Q: What does optB88-vdW give for ZnSn2 [Fm-3m]?
A: The elastic stiffness c11 is 65.70 GPa, the elastic stiffness c12 is 37.27 GPa and the elastic stiffness c44 is -5.88 GPa.

Task: estimate the HSE06+D3(BJ) result for NbSnS2Se2 [P-3m1] ((0001) biaxial strain, ε = -2.4%) (remark: without LO-TO splitting).
Answer: ω_max(Γ) 401 cm⁻¹

Task: estimate the HSE result for ordered MgHf0.5Zr0.5N2 [P2/m] ((010) biaxial strain, ε = +2.4%).
Answer: theoretical E_g^dir 2.029 eV

Task: estimate the optB86b-vdW result for SrAg3Ga2 [P6/mmm] (constrained to the SrPt3Ga2 lattice).
Answer: theoretical band gap 0.00 eV